r2SCAN run on Gd₂Pd₆In (space group P-3m1), +1.5% strain along [0001], no Poisson relaxation (remark: doubtful) finished: density of states within about 0.2 eV of the Fermi level = 0.351 states/eV per atom
HLE17 run on V₃N (space group P-6m2) finished: density of states within about 0.2 eV of the Fermi level = 1.148 states/eV per atom, mean Fermi velocity = 2.201 10⁵ m/s